DFT results

Crystal  Symmetry  System  Functional  Result
Ti3Zn  Pm-3m  -  r2SCAN  root-mean-square Fermi velocity 2.02 10⁵ m/s; plasma frequency along a 2.49 eV; plasma frequency along b 2.49 eV; plasma frequency along c 2.49 eV
CaBi2Se4  R-3m, No. 166  temperature: 900, bands: hse06, carriers: electrons, doping: 19  AMSET without the carriers' screening of phonons (r2SCAN's bands fitted to HSE06's, without spin-orbit coupling)  Seebeck coefficient with 10¹⁹ electrons per cm³ at 900 K by AMSET -277 μV/K; peak power factor with electrons at 900 K by AMSET 3.9 μW/(cm K²); peak power factor with electrons at 900 K by AMSET along the best axis 5.7 μW/(cm K²); ratio of the best axis's peak power factor with electrons at 900 K by AMSET to the worst axis's at that doping 17.7; peak figure of merit with electrons at 900 K for an assumed lattice 0.30
(001) NaBa3O2 surface  P21/m, No. 11  -  r2SCAN  surface energy 0.2 J/m²
C15 HfCo2  Fd-3m, No. 227  -  r2SCAN  net magnetic moment 0.7 μB per atom
(101) orthorhombic PdGe surface  -  -  PBEsol  surface energy 1.3 J/m²
KGdTe2  R-3m, No. 166  -  r2SCAN  shear modulus 19 GPa; Young's modulus 46 GPa
Ho2SBr2  R-3m, No. 166  -  r2SCAN  least plasma energy over polarisations 0.23 eV; ratio of the second-greatest to the greatest of the three principal plasma energies 1; share of sunlight that a flat surface absorbs 48 %; transmittance of daylight through a film 10 nm thick 75 %; plasmonic quality −ε1/ε2 at 633 nm 0.00; reflectance at 633 nm 54 %
SrCu(SeO3)2  C2/c, No. 15  -  Boltzmann equation in r2SCAN+U  share of the lattice thermal conductivity that is tunnelling between modes at 300 K by the Boltzmann equation in r2SCAN+U 10.25 %; mean width of the phonons, as a share of their frequency, in r2SCAN+U at 300 K 2.4 %
(20-1) Sc5CO5 surface  C2/m, No. 12  -  r2SCAN  surface energy 1.1 J/m²
Ba10Bi4O3  I4/mmm  -  r2SCAN  volume 35 Å³ per atom
Li4CuGa3  P-4m2, No. 115  -  phonons alone in r2SCAN, at 300 K  mean free path of electrons at 300 K in r2SCAN, with any correction for spin-orbit coupling 14.8 nm; phonon-limited resistivity at 300 K 8.96 μΩ cm
Ti3Sb  Pm-3n, No. 223  start: r²SCAN  G0W0 from r2SCAN  lifetime of electrons at 2 eV by G0W0 3.7 fs; inelastic mean free path of electrons at 2 eV by G0W0 1.2 nm; lifetime of holes at 2 eV by G0W0 1.7 fs; inelastic mean free path of holes at 2 eV by G0W0 0.4 nm; inelastic mean free path of electrons at 5 eV by G0W0 0.4 nm
Pb2Bi2O2S3  C2/m, No. 12  -  derived from AMSET without the carriers' screening of phonons (r2SCAN's bands fitted to HSE06's, with spin-orbit coupling), and from the phonons' Boltzmann equation (r2SCAN+rVV10)  peak figure of merit with electrons at 900 K for the lattice scaled from 300 K 0.797
Zr3HgO  Pm-3m  (100) surface  r2SCAN+rVV10  surface energy 1.7 J/m²
(110) Ni2TiO4 surface  Fd-3m, No. 227  -  r2SCAN  surface energy 1.5 J/m²
Sc2FeC2  C2/m, No. 12  -  r2SCAN  reflectance at 58.4 nm by TDDFT 5.8 %; reflectance at 30.4 nm by TDDFT 4.93 %; depth of absorption at 58.4 nm by TDDFT 15.1 nm; depth of absorption at 30.4 nm by TDDFT 7.0 nm